Computed values

Within LAK on r2SCAN geometries, a Ga atom (bonded to 4 O at 1.81 to 1.92 Å) in low-density a-InGaZnO$_{4}$ model with ρ = 4.75 g·cm⁻³ (defect-free, quenched sample 1) (remark: such values missed their lab check; a learned potential made the glass; the sign means little, as η is near 1) is found to have a gallium-71 quadrupolar coupling C_Q of 17.3 MHz.

Within r²SCAN, a free-standing 0.41 nm diameter [110] nanowire of TaP (I41md) (4 atoms per repeat, as Ta2P2) (remark: magnetic here, unlike the bulk, perhaps spuriously) is found to have an average bond length change upon relaxation from the ideal cut of -4.5 % and a maximum internuclear distance across the wire of 3.0 angstrom.

Within rev-vdW-DF2//r2SCAN+rVV10, the reaction N-H* + ZrCl4 → N-ZrCl3* + HCl (first ligand exchange) on β-Si$_{3}$N$_{4}$(0001) terminated with 6.0 NH$_{2}$ and 6.0 NH groups per nm² (1.50 nm² cell) (remark: r2SCAN+rVV10 missed its lab check on barriers; a higher saddle may lie on the way; other bonds change too) is found to have an E$_{a}$ (relative to the adsorbed state) of 1.12 eV and a ΔE‡_overall, largest rise from any state to a subsequent one, desorption step included of 1.29 eV.

Within r2SCAN+rVV10, a surface O atom (bonded to Si, and to Al of the adsorbate; 1.8 Å below the adsorbate-free surface's top heavy atom) beside reacted AlMe2(OiPr) (inserted into a surface Si-O bond) on dried amorphous SiO$_{2}$ surface with strained, exposed Si and a free OH density of 1.4 nm⁻² (coverage 0.69 per nm²) (remark: one small patch, and a learned potential made the glass; the surface is metastable, as it has a lower form; other products may be lower) is found to have a d_O-Si of 1.59 angstrom and a length of the O-Al bond to the adsorbed species of 1.74 angstrom.